Calculations on RbMnSe₂ in I4̄m2 with r²SCAN+rVV10 yield a magnetic moment per atom of 1.0 Bohr magnetons per atom.